First-principles data

wurtzite ZnO (ε$_{biax}$ = -1% in the (0001) plane) was studied in DFT-PBEsol, where its bulk modulus equals 153 GPa. Experiment gives unstrained ZnO (wurtzite, P63mc) a bulk modulus of 142.4 GPa. hcp Zn (P63/mmc) was studied in DFT-PBEsol, where its bulk modulus equals 81 GPa. In the lab, Zn (P63/mmc) shows a bulk modulus of 69.4 GPa. Within DFT-PBEsol, intermetallic IrAgNiAl$_{3}$ (P4mm, tetragonal) is found to have a bulk modulus of 158 GPa. Within PET-OMAD-S (machine-learned potential), In$_{3}$As$_{2}$Sb (I$\bar{4}$m2, tetragonal) is found to have a bulk modulus of 48 GPa.